Simulation summary

According to r2SCAN with HSE06 band edges, Gd substituting for Ti (Gd_{Ti}) in tetragonal BaO3Ti (remark: the perfect host is probably unstable at 0 K; this method missed its lab check) has a lowest charge state that is stable of -1 e.

According to HSE06 hybrid DFT, P substituting for Ti (P_{Ti}) in tetragonal perovskite O3PbTi (remark: a charge may not be stable; this method missed its lab check) has a lowest charge state that is stable of -1 e.